At the r²SCAN level, B on Ga's site next to interstitial Be in wurtzite GaN [P63mc] (charge 0) (remark: such values missed their lab check) shows an initial-state N 1s binding-energy shift from the perfect crystal (one atom 1.2 Å from the defect's centre) of -0.31 eV, an initial-state N 1s binding-energy shift from the perfect crystal (one atom 2.0 Å from the defect's centre, the lower in value of 2 sorts there) of -0.11 eV, an initial-state N 1s binding-energy shift from the perfect crystal (mean over 2 atoms 2.0 Å from the defect's centre, the higher in value of 2 sorts there) of 0.34 eV, an initial-state N 1s binding-energy shift from the perfect crystal (mean over 2 atoms 3.7 Å from the defect's centre) of -0.46 eV and an initial-state N 1s binding-energy shift from the perfect crystal (one atom 3.9 Å from the defect's centre) of -0.02 eV.